First-principles data

When Rh5NiTa6 (space group Immm, orthorhombic) is calculated with DFT-r2SCAN, the mean imaginary part of the interband dielectric function from 800 to 2500 nm is 30.
We ran DFT-r2SCAN on In2CuNb (space group P4/mmm, tetragonal) and found that its DOS at EF is 0.23 per eV per atom.